According to HSE06-D3(BJ)//r2SCAN+rVV10 with a CCSD(T) cluster correction, the etch step (*Si)(*SiH)2Si• + FNO(g) → (*Si)(*SiH)2SiF + NO(g) (the dangling bond taking F from FNO) on Si(110), with one H on each top Si atom (1.25 nm² cell) (remark: this method missed its lab check on barriers; other bonds change too; semilocal DFT tends to lower or remove radicals' barriers) has a relative TS energy (separated reactants = 0) of -0.84 eV.
According to HSE06 (relaxed in HSE06), missing oxygen atom in amorphous Sn-Zn oxide with an Sn-to-Zn atomic ratio of 2:1 (remark: a learned potential made the glass; not checked against measurements) has a SD over sites of the lowest one-hop vacancy diffusion barrier, charge state +2 of 0.42 eV.
At the r2SCAN+rVV10 level, a gain peak (mostly the N-H stretch of NH bonded to two Si) in the infrared difference spectrum (after less before, reacting groups only, field normal to the surface, 20 cm-1 line width) of the step N-H* + B2H6 → N-B2H5* + H2 on β-Si3N4(0001) with 6.0 NH2 and 6.0 NH per nm² (1.5 nm² cell) (remark: such values missed their lab check in r2SCAN+rVV10; the product may have lower forms) shows a harmonic vibrational frequency of 3513 cm-1.
At the r2SCAN+rVV10 level, a single Sn adatom at a close-packed step of fcc Co(100) (remark: this method missed its lab check on barriers) shows an upper-terrace diffusion barrier (hopping) of 0.435 eV, an Ed for hopping along the lower side of the step edge of 0.236 eV, an E_hop for descent over the step (from the upper edge) of 0.623 eV, an Ehrlich-Schwoebel (ES) barrier, hopping mechanism, as descent saddle minus terrace saddle of 0.257 eV, a step-down diffusion barrier via atomic exchange, relative to the upper-edge site of 0.772 eV and an ES barrier for descent by exchange, E_saddle(step) − E_saddle(terrace) of 0.405 eV.
According to r2SCAN, an additional atom of rhenium in orthorhombic Mo2C (molybdenum hemicarbide) (space group Pbcn) (having replaced one Mo by kick-out, that Mo pushed off its site) has a partial charge on rhenium from Bader analysis of 0.26 e, an atomic magnetic moment of rhenium of 0 μ_B, a trace of the relaxation volume tensor of 15.8 Å3, a shortest Re-C interatomic distance of 2.00 Å and a shortest Re-Mo interatomic distance of 2.39 Å.
At the r2SCAN level, an O atom (bonded to 2 Ga and 1 Zn; 2.50 Å from the defect) at interstitial H (charge -1; as H on metal; nearest metals Zn at 1.7 Å, Zn at 1.7 Å, Zn at 2.8 Å, Zn at 3.1 Å and Ga at 3.2 Å) in a-GaZnO (Ga:Zn = 1:1) (remark: such values missed their lab check; a learned potential made the glass; usually not the lowest form at this charge) shows a nuclear quadrupole coupling constant C_Q of ¹⁷O of 5.47 MHz and a ηQ of 0.44.
At the PBEsol on r2SCAN+rVV10 geometries level, a shorted capacitor of polar (Pca21) Hf0.5Zr0.5O2 (001) between Mo(110) electrodes (8 cation planes thick, ordered alloy, bcc Mo strained to fit the film, abrupt single-domain model, polarization counted from cubic fluorite, with Ti in place of all the outermost cations at its top interface, at the bottom electrode) (remark: the same calculation in r2SCAN+rVV10 missed its lab check; includes any change in the interface's bonding) shows an n-type Schottky barrier for P away from the electrode relative to P toward it of 0.02 eV.
According to rev-vdW-DF2, an ordered monolayer of the phosphonic acid C8H19O3P (R-PO(OH)2 → RPO3H* + H*, R = octyl, H* on a surface anion) on bare tetragonal SrTiO3(001), SrO-ended (2.2 molecules/nm², 2 per cell) (remark: protons moved, so the layer isn't quite the equation's product; includes a rearrangement of the surface) has a number of tail bonds in the gauche conformation of 0 per cell, an avg. no. of bonds to substrate of 5 per molecule and an average adsorbate–substrate bond length d(O–Sr) of 2.61 Å.
At the HSE06 level, a nearest-neighbor O_i–Hf_Zr pair in monoclinic zirconium oxide (charge +1, spin 1/2, about C1 symmetry, nucleus: Zr with 8 O at 2.10 to 2.30 Å, 2.19 Å from the atom with the most spin) (remark: this charge is never the stable one; the isotropic part is numerically unsure by about 3 MHz; the isotropic part lacks core polarization) shows an A(⁹¹Zr) principal value (smallest in magnitude) of 9.08 MHz, a ⁹¹Zr principal hyperfine coupling constant of intermediate magnitude of 9.73 MHz and an A(⁹¹Zr) principal value (largest in magnitude) of 10.2 MHz.
According to PBEsol, the band of the symmetric As-H stretch of AsH2 bonded to Si (one mode per cell) at the reacting site after the step AsH3(g) → AsH2* + H* (at the two atoms of one dimer (bare Si and bare Si)) on clean Si0.25Ge0.75(001)-2×1 (A_cell = 2.5 nm²) (remark: the product may have lower forms) has an average length of the stretching bonds of 1.536 Å.
At the r2SCAN+rVV10 level, polar orthorhombic (Pca21) HfO2 with Sc on 12.5% of the cation sites and Mo on 6.25% of the cation sites (zero pressure, one Hf26Sc4Mo2O64 SQS) shows a crystallographic density of 9.493 g cm⁻³ and an effective polar phonon wavenumber of 306 cm-1.
According to HSE06, freestanding monolayer h-BN with Co substituted at the B site (remark: the conduction band edge is a weakly bound state; such values missed their lab check) has a (+/0) charge transition level below the CBM of 6.08 eV and a (0/-) charge transition level below the CBM of 2.52 eV.
According to DD-RSH-CAM, a Mo_Ga center in cubic gallium aluminum arsenide Ga7AlAs8 (space group F-43m) (ordered-alloy cell, site 4a, As coordination number 4, mean interatomic distance to these As atoms 2.46 Å) (remark: spin-orbit coupling matters here, and is left out; less sure for a partly filled d or f shell) has a (+/0) charge transition level above the VBM of 0.97 eV, a (+/0) charge transition level below the CBM of 0.74 eV, a (0/-) charge transition level above the VBM of 1.34 eV and a (0/-) charge transition level below the CBM of 0.37 eV.
According to ωB97M-V//ωB97X-D3(BJ), the bimolecular oxidative-addition reaction between IrCl3(g) and SiH2Cl2(g) producing Ir(SiH2Cl)Cl4(g) (remark: this method missed its lab check on activation energies; strong spin-orbit coupling is left out) has a Δ‡H at 298 K (triplet PES, referenced to separated reactants) of -3.3 kJ mol⁻¹.
According to PBE0-D3(BJ)//ωB97X-D3(BJ), the protonolysis reaction RhH2Cl(g) + H2(g) → RhH3(g) + HCl(g) (remark: the same calculation in ωB97M-V missed its lab check on transition metals' reaction enthalpies) has an enthalpy of reaction at 298 K of 22.2 kJ mol⁻¹.
According to HSE06 on r2SCAN geometries, an In atom (bonded to 6 O; 3.62 Å from the defect) at an O vacancy with one H 2.2 Å away (charge -1; as H on metal; the missing O was bonded to 1 In and 2 Ga; the metals nearest to the vacant site are Ga at 1.0 Å, Ga at 1.8 Å, In at 2.7 Å, In at 3.0 Å and Zn at 3.4 Å) in amorphous indium gallium zinc oxide with an atomic ratio of In:Ga:Zn = 2:1:1 (remark: such values missed their lab check, which had only other elements; a learned potential made the glass; metals trap two of the electrons, and in HSE06 such forms are almost never as stable as charge +1) has a ¹¹⁵In quadrupolar coupling constant C_Q of -204 MHz.